Calculated properties

According to PBEsol, orthorhombic LaRuIrAsP (C222) has a mean atomic volume of 18.2 A^3/atom.
At the HSE06 level, rhombohedral CrNbO3 (R-3c) shows a maximum spin magnetic moment on a single atom of 3.993 μ_B.
According to HSE06, spinel CuCr2Te4 (up-up-down-down spin configuration) has a maximum spin magnetic moment on a single atom of 3.155 μ_B. Experiment gives CuCr2Te4 (spinel, Fd-3m) an ordered moment of 1.982 μB (for Cr, 298 K, B site).
According to LDA, tetragonal Ni3Mo2Al (P4/mmm) (remark: doubtful: it includes the strain energy of another functional's geometry) has a ΔE_f of -0.24 eV per atom.
At the r2SCAN level, double perovskite Sr2CoNbO6 (Fm-3m) (remark: doubtful) shows a directional harmonic mean hole mass ⟨1/m_h*⟩⁻¹ of 3.090 m_e.
At the PBEsol level, tetragonal TiNi2Al (P4/mmm) shows a ΔE_f of -0.53 eV per atom.
At the PET-OMat-S (machine-learned potential) level, FeB-type hafnium monosilicide shows a B_0 of 149 GPa.
According to PBEsol, BSc3N4 (Imm2) has a computed smallest direct gap of 1.807 eV.